First-principles data

TaIr2Cu [P4/mmm, No. 123], Mo_Ta, on 1 of 8 sublattice sites by PET-MAD-S 1.6 (machine-learned potential) => energy of substitution 1.94 eV
ZnSnPSb [I212121, No. 24], In_Sn, on 1 of 8 sublattice sites by r²SCAN+rVV10 => energy of substitution -0.20 eV
La2Pt3HfGe4 [C222], As substituting for Ge (site 1 of 3), 1 in 12 by PBEsol => energy of substitution 0.17 eV
VCo3 [Pm-3m], Ni substituting for V, 1 in 8 by r2SCAN (remark: doubtful) => energy of substitution -0.77 eV
MoPt2Cu [P4/mmm], W substituting for Mo, 1 in 8 by r2SCAN => energy of substitution 0.11 eV
rhombohedral Bi2Se3 [R-3m], Pt substituting for Bi, 1 in 14 by PET-OMat-S (machine-learned potential) (remark: doubtful: it includes the strain energy of another functional's geometry) => energy of substitution 1.13 eV
Fe2Pd9Bi [P4/mmm, No. 123], Au_Pd (site 2 of 4), on 1 of 18 sublattice sites by WC (remark: doubtful: it includes the strain energy of another functional's geometry) => energy of substitution 0.15 eV
MgCu2SiS4 [Pmn21], In substituting for Si, 1 in 4 by PET-OMat-S+D3(BJ) (machine-learned potential) => energy of substitution 0.85 eV
β-Ti3Au [Pm-3n], Pb substituting for Ti, 1 in 24 by HSE06 => energy of substitution 1.25 eV
ZnInGeAs3 [Cm, No. 8], Bi_Zn, on 1 of 6 sublattice sites by optB88-vdW (remark: doubtful: it includes the strain energy of another functional's geometry) => energy of substitution 1.80 eV
ScTi5Co6 [C2/m, No. 12], Hf_Ti (site 2 of 3), on 1 of 10 sublattice sites by MACE-MPA-0 (machine-learned potential) => energy of substitution 0.10 eV
fergusonite LaNbO4 [C2/c], Se substituting for Nb, 1 in 4 by r2SCAN => energy of substitution 8.86 eV